crystal & space group & system & method & remark & result \\
\hline
RhCu2Ga & P4/mmm & - & DFT-r2SCAN & doubtful & cell parameter along the c axis 3.910 Å \\
TiOsTe & F-43m & constrained to the TiFeTe lattice & N12 & - & theoretical bandgap 0.7 eV \\